DFT results

When tetragonal Al6BeNi4O16Si [I-42d, #122] is calculated with DFT-r2SCAN, the modulus of rigidity is 121 GPa and the Young's modulus E is 308 GPa.
When tetragonal AgLi2O4Si [P4_2/m, #84] is calculated with DFT-r2SCAN, the modulus of rigidity is 34 GPa and the Young's modulus E is 90 GPa.
When Bi2ZnTiO6 [P1] is calculated with r²SCAN+D4, the modulus of rigidity is 29 GPa and the Young's modulus E is 75 GPa.
When FeO [P42/mmc] is calculated with r²SCAN+U, the modulus of rigidity is 26 GPa and the Young's modulus E is 72 GPa. Measurements on FeO (cubic, Fm-3m) find a shear modulus of 46.8 GPa (single crystal, isotropic average, zero-pressure intercept of linear fit below 4.7 GPa, GHz ultrasonic interferometry).
We ran DFT-r2SCAN on tetragonal CoMnO4 [I4_1md, #109] and found that its modulus of rigidity is 98 GPa and its Young's modulus E is 261 GPa.
When tetragonal Co2N3Ti3 [I4/mmm, #139] is calculated with DFT-r2SCAN, the modulus of rigidity is 159 GPa and the Young's modulus E is 395 GPa.
When monoclinic AgAlMn2Te4 [C2, #5] is calculated with r²SCAN+rVV10, the modulus of rigidity is 13 GPa and the Young's modulus E is 32 GPa.
When monoclinic Co2Fe6O20P3V [Pm, #6] is calculated with r²SCAN+U, the modulus of rigidity is 49 GPa and the Young's modulus E is 131 GPa.
We ran DFT-r2SCAN on tetragonal As4K4Ti2Zn [P-42m, #111] and found that its modulus of rigidity is 17 GPa and its Young's modulus E is 42 GPa.
When trigonal Tl2S (thallous sulfide) [P-3m1, #164] is calculated with r²SCAN+rVV10, the modulus of rigidity is 9 GPa and the Young's modulus E is 23 GPa.
When trigonal GaGe2Ir3MnTa2 [P3m1, #156] is calculated with DFT-r2SCAN, the modulus of rigidity is 48 GPa and the Young's modulus E is 132 GPa.
We ran r²SCAN+rVV10 on CoRhBi [F-43m] and found that its modulus of rigidity is 21 GPa and its Young's modulus E is 59 GPa.